Simulation summary

Calculations on a surface O atom (bonded to 2 Zr, and to Al of the adsorbate; 0.2 Å below the adsorbate-free surface's top heavy atom) beside the adsorbed product of the step O-H* + AlCl3 → O-AlCl2* + HCl on hydroxylated m-ZrO<sub>2</sub>(001) at a bridging OH coverage of 7.5 nm⁻² (coverage 0.93 per nm²) with r2SCAN ΔSCF on r2SCAN+rVV10 geometries (remark: its lab check passed, but had no case like this; the product may have lower forms) yield an O 1s core ionization energy (relative to the vacuum level of the surface with no adsorbate, calibrated using one experimental peak) of 535.52 eV, an O 1s binding energy shift relative to the substrate peak of 0.49 eV, an O 1s XPS shift due to initial-state effects, measured from the substrate's own peak of 0.03 eV and an O 1s core-level shift from the substrate line (final-state part only) of 0.46 eV.
Calculations on the band of the symmetric N-H stretch of weakly hydrogen-bonded NH2 bonded to Hf and Si (2 modes per cell) at the reacting site after the step N-HfCl3* + N2H4 → N-HfCl2(NHNH2)* + HCl (earlier: HfCl4 binds at N-H and loses Cl as HCl) on β-Si<sub>3</sub>N<sub>4</sub>(0001) with 6.0 NH<sub>2</sub>/nm² and 6.0 NH/nm² (1.5 nm² cell) with r2SCAN+rVV10 (remark: the product may have lower forms) yield a mean internuclear distance r of the bonds taking part in the stretch of 1.017 Å, a longitudinal Cartesian force constant between the bonded atoms of 39.6 eV/Å² and a r(H···Cl/N) hydrogen bond of 2.31 Å.